Q: What does an independent-particle absorption spectrum (r2SCAN+rVV10, shifted to HSE06's gap) give for CdInCl3 in Pnma?
A: The birefringence at 589 nm is 0.088, the index of refraction at 589 nm is 2.20 and the calculated offset of the absorption edge above Eg is 0.16 eV.

Task: estimate the an independent-particle absorption spectrum (r2SCAN, shifted to HSE06's gap) result for LiMoO2(AsO4) in Pna21.
Answer: birefringence at 589 nm 0.126, index of refraction at 589 nm 1.92 and calculated offset of the absorption edge above Eg 0.15 eV

Q: What does an independent-particle absorption spectrum (r2SCAN+rVV10, shifted to HSE06's gap) give for Tc3O8F5 in P-1?
A: The birefringence at 589 nm is 0.356, the index of refraction at 589 nm is 2.35 and the calculated offset of the absorption edge above Eg is 0.12 eV.

Q: What does an independent-particle absorption spectrum (r2SCAN, shifted to HSE06's gap) give for NbCa3LiN4 in I4_1/a?
A: The birefringence at 589 nm is 0.100, the index of refraction at 589 nm is 2.37 and the calculated offset of the absorption edge above Eg is 0.31 eV.